Computed values

compound; space group; theory; theoretical band gap by G0W0, before the exciton [eV]
rhombohedral LiMgHfNbO6; R3; G₀W₀@r2SCAN, before the exciton; 6.45